DFT results

optB88-vdW run on MgMoN2 (P63/mmc), +2% biaxial strain in the (0001) plane finished: theoretical smallest direct gap = 1.506 eV
PBEsol run on CaYZn2Ge2 (P-3m1) finished: mass density = 5.492 g/cm3, mean NN distance = 2.646 Å, unit-cell parameter a = 4.177 Å, length of lattice vector c = 8.104 Å, average nearest-neighbor distance at the 3-coordinate Zn site = 2.416 Å
r2SCAN run on Rb2CaMgBi2 (P-4m2) finished: mass density = 4.602 g/cm3, mean NN distance = 3.381 Å, unit-cell parameter a = 5.195 Å, length of lattice vector c = 8.735 Å, average nearest-neighbor distance at the 4-coordinate Bi site = 3.130 Å
PBEsol+SOC run on ZrMoTiTe6 (R3) finished: electronic density of states near the Fermi level (within about 0.4 eV) = 0.610 states/eV per atom, highest spin moment of any atom = 1.002 μB, largest single-atom μ_orb (magnitude) = 0.012 μB
revPBE0 run on Cs2NaInF6 (Fm-3m) (remark: without LO-TO splitting) finished: highest-frequency Γ mode without LO–TO splitting = 465 1/cm
PBEsol run on CdBi3N (Pm-3m) finished: electronic density of states near the Fermi level (within about 0.2 eV) = 0.565 states/eV per atom
MS1 run on TiP2O6F2 (P-3) (remark: doubtful) finished: CBM effective mass = 2.00 m₀
r2SCAN run on NbPO5 (P4/nmm), +1.6% biaxial strain in the (100) plane, other dimensions held (remark: without LO-TO splitting) finished: highest-frequency Γ mode without LO–TO splitting = 1152 1/cm
r2SCAN run on Na2Au2Se3S (Amm2) finished: mean atomic volume = 23.8 A^3/atom
r2SCAN run on BaPdZnAs2 (I-4m2) finished: c-axis resistivity–mean free path product = 29.21 10⁻¹⁶ Ω m²
r2SCAN run on Cd4BeTe5 (R3m), +2% uniaxial strain along [0001], other dimensions held finished: mean NN distance = 2.739 Å, minimum distance from Te to its nearest neighbors = 2.450 Å, maximum first-shell Te–neighbour separation r_max = 2.860 Å
PET-MAD-S 1.6 (machine-learned potential) run on V2AuCu (P4mm) finished: formation enthalpy = 0.01 eV per atom
LDA run on vanadium digermanide (VGe2) (I4/mmm) finished: mean atomic volume = 13.9 A^3/atom
revTPSS run on HfSi2GeO8 (Cmm2) (remark: doubtful: it includes the strain energy of another functional's geometry) finished: formation enthalpy = -2.55 eV per atom
PBEsol run on CuHg2GaTe2S2 (C2) finished: bulk modulus B0 = 57 GPa
MACE-MPA-0 (machine-learned potential) run on Al3InSe4 (Pm-3m) finished: mean atomic volume = 22.0 A^3/atom